DFT results

CdZn4S2Te3 (space group R3m), (11-20) surface, 4.2 Å film; LDA (remark: doubtful: it includes the strain energy of another functional's geometry); surface energy γ 0.3 J m-2
VRuCoSi<sub>3</sub> (space group R3m, No. 160), point defect Pt<sub>Ru</sub>, substituted fraction x = 1/4; r2SCAN; near-Fermi-level density of states (DOS, window half-width ≈ 0.4 eV) 0.578 states/eV per atom
H2P2ZrO6 (space group P-3), sheet, 2 layers; r²SCAN+D3(BJ) (remark: doubtful); directionally averaged hole effective mass (harmonic mean) 2.780 m₀
Pd<sub>6</sub>AgBi (space group P4/mmm, No. 123), neutral point defect Bi<sub>i</sub>, 32-site supercell; r2SCAN; near-Fermi-level density of states (DOS, window half-width ≈ 0.4 eV) 0.507 states/eV per atom
lacunar spinel V<sub>4</sub>GaSe<sub>8</sub> (space group F-43m, No. 216); r2SCAN; near-Fermi-level density of states (DOS, window half-width ≈ 0.4 eV) 0.402 states/eV per atom; spin polarisation in the vicinity of the Fermi level 20.04 %; maximum local spin moment 1.359 Bohr magnetons
ScTiO (space group P4/nmm, No. 129), neutral point defect O<sub>i</sub>, 24-site supercell; r2SCAN; near-Fermi-level density of states (DOS, window half-width ≈ 0.4 eV) 0.627 states/eV per atom
TiTa2 (space group I4/mmm), (110) surface, 9.3 Å film; r2SCAN; electron work function 4.8 eV
ordered In<sub>0.2</sub>Ga<sub>0.8</sub>As (space group I-4m2, No. 119), neutral point defect Vac<sub>As</sub> (site 3 of 3), 30-site supercell; HSE06; calculated max. energy gap near E<sub>F</sub> 1.054 eV; calculated highest occupied to lowest unoccupied eigenvalue gap 0.000 eV; vs experiment: In0.2Ga0.8As (alloy, F-43m): band gap 1.13 eV (film, 300 K, direct, epitaxial single crystal on (100) GaAs, n = 1e17 to 1e18 cm-3, electroreflectance)
MgY<sub>2</sub>Sc(1 1 0) slab (space group P4mm, No. 99), 12.4 Å slab; r2SCAN; electron work function 3.2 eV
TaNb<sub>2</sub>Co<sub>9</sub> (space group P4/mmm, No. 123), neutral point defect Co<sub>Ta</sub>, 48-site supercell, all Δμ = 0 relative to the elemental phases; r2SCAN (remark: doubtful); formation energy E<sub>f</sub> -0.5 eV
Ba3NiRu2Ir3Sb4As2 (space group C2); PET-OMat-S (machine-learned potential); G<sub>VRH</sub> 24.36 GPa; VRH Young's modulus 64.70 GPa; highest Γ-point phonon frequency of the simulation cell 242.9 cm⁻¹; Ba<sub>3</sub>NiRu<sub>2</sub>Ir<sub>3</sub>As<sub>6</sub>–Ba<sub>3</sub>NiRu<sub>2</sub>Ir<sub>3</sub>Sb<sub>6</sub> mixing energy (F222 endmembers as reference) 6.652 meV per atom; VRH Poisson's ratio 0.328; isotropic aggregate V<sub>P</sub> 3.314 km s⁻¹
CaMg6Y2 (space group P6/mmm); MACE-MPA-0 (machine-learned potential); elastic tensor component C<sub>44</sub> 20.10 GPa; VRH Poisson's ratio 0.222; isotropic aggregate V<sub>P</sub> 5.042 km s⁻¹; v<sub>t</sub> (polycrystal) 3.015 km s⁻¹; θ<sub>D</sub> from the mean sound velocity 329.8 K
SbS<sub>2</sub> (space group C2/m, No. 12), 2D form, 4-layer-thick film; r²SCAN+D3(BJ); valence band maximum below the vacuum level 4.9 eV
ordered ScHf<sub>0.75</sub>Zr<sub>0.25</sub>N<sub>2</sub> (space group R-3m, No. 166), neutral point defect Vac<sub>Hf</sub>, 32-site supercell; HISS; near-Fermi-level density of states (DOS, window half-width ≈ 0.4 eV) 0.135 states/eV per atom
Ga<sub>3</sub>NP<sub>2</sub> (space group Imm2, No. 44), neutral point defect Ga<sub>P</sub>, 30-site supercell, all Δμ = 0 relative to the elemental phases; PBEsol; formation energy E<sub>f</sub> 2.3 eV
La2Ni3AgSi4 (space group P-4m2), neutral Si vacancy (site 2 of 3), 30-atom cell; r2SCAN; average displacement of first-nearest-neighbor atoms away from the defect site 0.055 Å; maximum host-atom displacement 0.126 Å
NbAg (space group Pm-3m, No. 221); HSE06; calculated energy gap 0.0 eV
YUO<sub>4</sub> (space group I4<sub>1</sub>/amd, No. 141), neutral point defect Li<sub>i</sub>, 24-site supercell; optPBE-vdW; total spin magnetic moment of the cell 5 Bohr magnetons; maximum local spin moment 1.408 Bohr magnetons
wolframite-type InVO<sub>4</sub> (space group P2/c, No. 13), point defect Ti<sub>In</sub>, substituted fraction x = 1/4; GAM; calculated highest occupied to lowest unoccupied eigenvalue gap 0.102 eV
Hf5Nb3CN7 (space group Pm), neutral C interstitial, 32-atom cell, from the pure elements; r²SCAN+SOC (remark: doubtful: it includes the strain energy of another functional's geometry); formation energy E<sub>f</sub> 4.6 eV
Ti3In (space group Fm-3m), (110) surface, 4.6 Å film; r2SCAN (remark: doubtful: the cells may differ in a second way, such as a distortion that only some of them made, so their differences needn't come from the stated change); electron work function 4.2 eV
BaSbAs(0 1 0) slab (space group P2<sub>1</sub>/m, No. 11), 10.7 Å slab; HISS; calculated energy gap 0.0 eV
TeSe<sub>2</sub> (space group C2, No. 5), 2D form, 5-layer-thick film; LDA; calculated lowest direct bandgap 1.054 eV
W2Mo2S2Te5Se (space group Cm); r²SCAN+D3(BJ); unit cell dimension a 11.78 Å; b 6.812 Å; c lattice constant 8.163 Å; density ρ 7.900 g/cc; average nearest-neighbor distance 2.549 Å; conventional unit-cell parameter β 120.6 °